First-principles data

Sn_As in ZB GaAs (charge 0, spin 1/2, about C1 symmetry, nucleus: Sn with 4 Ga at 2.54 to 2.65 Å, part of the defect and with the most spin) was studied in r2SCAN on HSE06 geometries (remark: probably depends on the cell's size; sensitive to the k-mesh; rough, as it's sensitive to the k-mesh; the isotropic part lacks core polarization), where its isotropic ¹¹⁹Sn hyperfine coupling a equals 228 MHz and its axial ¹¹⁹Sn hyperfine coupling b (A∥ = a + 2b) equals -206 MHz.

Within HSE06 hybrid DFT, Cr_Sn in rutile SnO₂ in #136 (charge -1, spin 3/2, about D2h symmetry, nucleus: Sn with 6 O at 2.04 to 2.09 Å, 3.15 Å from the atom with the most spin, mean of 2 alike) (remark: the isotropic part lacks core polarization) is found to have an isotropic ¹¹⁹Sn hyperfine coupling a of -109 MHz and an axial ¹¹⁹Sn hyperfine coupling b (A∥ = a + 2b) of -2.08 MHz.